| compound | case | functional | remark | migration energy barrier to a distance of 10 Å, referenced to the lowest site [eV] |
|---|---|---|---|---|
| Cu interstitial in a-ZnSnO3 | q = +2, cell-to-cell mean | r²SCAN+rVV10 on r²SCAN geometries | not checked against measurements; a learned potential made the glass | 1.72 |
| an extra Mn atom in amorphous SiO2 | charge 0, mean over cells | HSE06 on r²SCAN geometries | not checked against measurements; a learned potential made the glass | 2.07 |
| an extra La atom in amorphous SiO2 with one OH group to six Si | charge +1, mean over cells | HSE06 on r²SCAN geometries | not checked against measurements; the glass is a bond-switching model; a saddle is unconfirmed; a lower path may be missing | 5.23 |
| an extra Al atom in amorphous MgSiO3 | charge 0, mean over cells | DD-PBE0 on r²SCAN geometries | not checked against measurements; a learned potential made the glass; charge or spin leaves the guest in some cells; an electronic state is unsure; may be too low, as a lower state was found | 3.28 |
| interstitial Sn atom in a-SiOₓ (x = 1.5) | q = 0, cell-to-cell mean | r²SCAN+rVV10 on r²SCAN geometries | not checked against measurements; the glass is a bond-switching model; an electronic state is unsure | 1.58 |
| Li_i in a-C:H with 36 at.% H | q = 0, cell-to-cell mean | r²SCAN | not checked against measurements; the glass is a bond-switching model; charge or spin leaves the guest in some cells | 1.31 |
| Co interstitial in a-GeSe2 | q = 0, cell-to-cell mean | PBEsol on r²SCAN geometries | not checked against measurements; a learned potential made the glass; charge or spin leaves the guest in some cells; the guest binds to a flaw of the glass in some cells; an electronic state is unsure | 1.84 |
| an extra Li atom in amorphous CaMgSi2O6 | charge +1, mean over cells | r²SCAN | not checked against measurements; a learned potential made the glass | 1.11 |